Simulation summary

[DFT-HSE06] TlIn3Sc4O8 (space group Pm): mean distance from Tl to its 3 nearest neighbours = 2.665 Å, mean distance from In to its 3 nearest neighbours = 2.437 Å